compound  symmetry  case  method  remark  result
MnCrAl2O4Cl4  Fmm2  2D sheet, layer number N = 1  rVV10  -  average nearest-neighbor distance ⟨d_NN⟩ 2.050 Å; out-of-plane distance between the outermost atoms 5.132 Å; cell length a 6.502 Å; unit-cell parameter b 7.429 Å
ε-TaN  P-62m  (10-10) slab, thickness t = 6.0 Å  DFT (PBEsol)  -  average nearest-neighbor distance ⟨d_NN⟩ 1.973 Å; distance between the top and bottom atomic planes of the slab 4.517 Å; shortest interatomic distance 1.917 Å
AgCoAl  I4mm  (110) slab, thickness t = 12.2 Å  DFT (PBEsol)  -  average nearest-neighbor distance ⟨d_NN⟩ 2.452 Å; distance between the top and bottom atomic planes of the slab 10.37 Å; shortest interatomic distance 2.279 Å
ε-FeSi-type NiSi  -  (001) slab, thickness t = 9.0 Å  DFT (PBE)  -  average nearest-neighbor distance ⟨d_NN⟩ 2.333 Å; distance between the top and bottom atomic planes of the slab 7.718 Å; shortest interatomic distance 2.282 Å
NiPt  R-3m  (10-10) surface, 3.9 Å film  DFT (PBEsol)  -  average nearest-neighbor distance ⟨d_NN⟩ 2.474 Å; distance between the top and bottom atomic planes of the slab 2.813 Å; shortest interatomic distance 2.379 Å
AgNiIn  I4mm  (100) slab, thickness t = 6.3 Å  DFT (PBEsol)  -  average nearest-neighbor distance ⟨d_NN⟩ 2.584 Å; distance between the top and bottom atomic planes of the slab 4.610 Å; shortest interatomic distance 2.537 Å
cuprite-type Ag2O  -  (111) slab, thickness t = 5.4 Å  DFT-LDA  -  average nearest-neighbor distance ⟨d_NN⟩ 2.017 Å; distance between the top and bottom atomic planes of the slab 4.080 Å; shortest interatomic distance 1.990 Å
GaAlP2  P-4m2  (100) slab, thickness t = 13.6 Å  DFT (PBE)  -  average nearest-neighbor distance ⟨d_NN⟩ 2.363 Å; distance between the top and bottom atomic planes of the slab 12.10 Å; shortest interatomic distance 2.333 Å
scheelite ThGeO4  -  (001) slab, thickness t = 5.7 Å  r2SCAN meta-GGA  -  average nearest-neighbor distance ⟨d_NN⟩ 1.859 Å; distance between the top and bottom atomic planes of the slab 4.567 Å; shortest interatomic distance 1.751 Å
FeAsS  P21/c  (100) surface, 10.4 Å film  DFT-LDA  doubtful  average nearest-neighbor distance ⟨d_NN⟩ 2.181 Å; distance between the top and bottom atomic planes of the slab 8.658 Å; shortest interatomic distance 2.089 Å
MgTa2O6  P42/mnm  (100) surface, 4.7 Å film  DFT (PBEsol)  -  average nearest-neighbor distance ⟨d_NN⟩ 1.874 Å; distance between the top and bottom atomic planes of the slab 4.388 Å; shortest interatomic distance 1.804 Å
LiAuCuIn  F-43m  (110) slab, thickness t = 6.6 Å  DFT (PBEsol)  -  average nearest-neighbor distance ⟨d_NN⟩ 2.632 Å; distance between the top and bottom atomic planes of the slab 5.579 Å; shortest interatomic distance 2.564 Å
AlN  -  (10-10) slab, thickness t = 5.4 Å  DFT (PBEsol)  -  average nearest-neighbor distance ⟨d_NN⟩ 1.795 Å; distance between the top and bottom atomic planes of the slab 3.511 Å; shortest interatomic distance 1.774 Å
InBTeF4  F-43m  (110) surface, 10.9 Å film  DFT (PBE)  doubtful: the cells may differ in a second way, such as a distortion that only some of them made, so their differences needn't come from the stated change  average nearest-neighbor distance ⟨d_NN⟩ 1.769 Å; distance between the top and bottom atomic planes of the slab 13.98 Å; shortest interatomic distance 1.350 Å
SnSeS  Imma  (110) slab, thickness t = 5.4 Å  DFT (PBE)  -  average nearest-neighbor distance ⟨d_NN⟩ 2.545 Å; distance between the top and bottom atomic planes of the slab 3.290 Å; shortest interatomic distance 2.493 Å
3R-AgInO2  -  (10-10) slab, thickness t = 5.8 Å  DFT (PBE)  -  average nearest-neighbor distance ⟨d_NN⟩ 2.053 Å; distance between the top and bottom atomic planes of the slab 6.683 Å; shortest interatomic distance 1.975 Å
CaBi2  Cmcm  (001) slab, thickness t = 11.3 Å  r2SCAN meta-GGA  -  average nearest-neighbor distance ⟨d_NN⟩ 3.203 Å; distance between the top and bottom atomic planes of the slab 9.317 Å; shortest interatomic distance 2.986 Å
β-Co  -  (001) slab, thickness t = 3.5 Å  DFT (PBEsol)  -  average nearest-neighbor distance ⟨d_NN⟩ 2.335 Å; distance between the top and bottom atomic planes of the slab 1.563 Å; shortest interatomic distance 2.335 Å
PtNiSi2  Pmn21  (100) slab, thickness t = 5.3 Å  DFT (PBE)  -  average nearest-neighbor distance ⟨d_NN⟩ 2.306 Å; distance between the top and bottom atomic planes of the slab 3.399 Å; shortest interatomic distance 2.250 Å
pyrite-type PtP2  -  (001) slab, thickness t = 11.4 Å  DFT (PBEsol)  -  average nearest-neighbor distance ⟨d_NN⟩ 2.235 Å; distance between the top and bottom atomic planes of the slab 9.645 Å; shortest interatomic distance 2.176 Å
LiNb2O5  Pmmn  (010) slab, thickness t = 6.1 Å  DFT (PBEsol)  -  average nearest-neighbor distance ⟨d_NN⟩ 1.897 Å; distance between the top and bottom atomic planes of the slab 4.634 Å; shortest interatomic distance 1.854 Å
ScGaO3  C2/m  (100) slab, thickness t = 18.8 Å  DFT (PBEsol)  -  average nearest-neighbor distance ⟨d_NN⟩ 1.886 Å; distance between the top and bottom atomic planes of the slab 16.65 Å; shortest interatomic distance 1.823 Å
InGaS2  Pmn21  (100) slab, thickness t = 3.8 Å  DFT (PBEsol)  -  average nearest-neighbor distance ⟨d_NN⟩ 2.413 Å; distance between the top and bottom atomic planes of the slab 2.892 Å; shortest interatomic distance 2.308 Å
Mg2SiO4  Pbam  (010) slab, thickness t = 4.4 Å  DFT (PBEsol)  -  average nearest-neighbor distance ⟨d_NN⟩ 1.822 Å; distance between the top and bottom atomic planes of the slab 3.037 Å; shortest interatomic distance 1.753 Å
Al  -  (111) slab, thickness t = 11.7 Å  DFT (PBE)  -  average nearest-neighbor distance ⟨d_NN⟩ 2.858 Å; distance between the top and bottom atomic planes of the slab 9.434 Å; shortest interatomic distance 2.858 Å
InGaN2  R-3m  (11-20) slab, thickness t = 4.7 Å  DFT (PBEsol)  -  average nearest-neighbor distance ⟨d_NN⟩ 2.131 Å; distance between the top and bottom atomic planes of the slab 3.366 Å; shortest interatomic distance 2.078 Å
CdZnO2  Cm  (010) slab, thickness t = 6.8 Å  DFT (PBE)  -  average nearest-neighbor distance ⟨d_NN⟩ 1.991 Å; distance between the top and bottom atomic planes of the slab 5.411 Å; shortest interatomic distance 1.876 Å
Cu  Fm-3m  (110) surface, 3.8 Å film  DFT (PBEsol)  -  average nearest-neighbor distance ⟨d_NN⟩ 2.432 Å; distance between the top and bottom atomic planes of the slab 2.399 Å; shortest interatomic distance 2.399 Å
CdMnBr3Cl  -  sheet  DFT (PBEsol)  -  average nearest-neighbor distance ⟨d_NN⟩ 2.628 Å; out-of-plane distance between the outermost atoms 3.135 Å; cell length a 3.829 Å; unit-cell parameter b 6.703 Å; mean separation ⟨d⟩ between chlorine and its 3 closest neighbors 2.582 Å; mean separation ⟨d⟩ between bromine and its 3 closest neighbors 2.715 Å
α-cristobalite SiO2  P41212  (001) surface, 10.6 Å film  DFT (PBEsol)  -  average nearest-neighbor distance ⟨d_NN⟩ 1.596 Å; distance between the top and bottom atomic planes of the slab 9.697 Å; shortest interatomic distance 1.524 Å
rock-salt InN  Fm-3m  (001) slab, thickness t = 14.0 Å  r2SCAN meta-GGA  -  average nearest-neighbor distance ⟨d_NN⟩ 2.319 Å; distance between the top and bottom atomic planes of the slab 11.62 Å; shortest interatomic distance 2.311 Å
Cr2AsSb  P-6m2  (11-20) surface, 3.8 Å film  DFT (PBE)  -  average nearest-neighbor distance ⟨d_NN⟩ 2.533 Å; distance between the top and bottom atomic planes of the slab 3.087 Å; shortest interatomic distance 2.478 Å